{"formula": "Hf3MoC3N", "sg": "No. 38", "xc": "DFT (LDA)", "remark": "doubtful: it includes the strain energy of another functional's geometry", "formation energy per atom [eV/atom]": -1.08}
{"formula": "La3RhAl3Sn2", "sg": "No. 189", "xc": "BLYP", "remark": "doubtful: it includes the strain energy of another functional's geometry", "formation energy per atom [eV/atom]": -0.68}
{"formula": "CdAg2C2O6", "sg": "No. 147", "xc": "r²SCAN+rVV10", "formation energy per atom [eV/atom]": -1.11}
{"formula": "Co3NiGa2", "sg": "P-3m1", "xc": "DFT (r2SCAN)", "formation energy per atom [eV/atom]": -0.12}